DFT results

transition-state theory with Eckart tunneling on r²SCAN-D4//ωB97X-D3(BJ) predicts that the reaction of B(CH3)3 with SiH4 to form CH3B(CH3)SiH3 and CH4 in the gas phase (remark: not checked against measurements) has a log10 of the rate constant in cm³ molecule⁻¹ s⁻¹ (100 °C, high-pressure limit) of -29.2, a log10 of the rate constant in cm³ molecule⁻¹ s⁻¹ (200 °C, high-pressure limit) of -25.8, a log10 of the rate constant in cm³ molecule⁻¹ s⁻¹ (300 °C, high-pressure limit) of -23.5 and a log10 of the rate constant in cm³ molecule⁻¹ s⁻¹ (400 °C, high-pressure limit) of -21.9.

transition-state theory with Eckart tunneling on CCSD(T)//ωB97X-D3(BJ) predicts that the gas-phase ligand exchange MoO2Cl2 + Si2H6 → MoH(O)2Cl + SiH3SiH2Cl (remark: not checked against measurements; its basis overbinds saddles with such heavy atoms, so the barrier is probably too low) has a log10 of the rate constant in cm³ molecule⁻¹ s⁻¹ (100 °C, high-pressure limit) of -29.7, a log10 of the rate constant in cm³ molecule⁻¹ s⁻¹ (200 °C, high-pressure limit) of -26.4, a log10 of the rate constant in cm³ molecule⁻¹ s⁻¹ (300 °C, high-pressure limit) of -24.3 and a log10 of the rate constant in cm³ molecule⁻¹ s⁻¹ (400 °C, high-pressure limit) of -22.8.